WC gives Al substituting for Si (site 5 of 5) in Ti3Si5C8 in Cm (1 in 10) (remark: doubtful: it includes the strain energy of another functional's geometry) a ΔE_sub of 1.43 eV.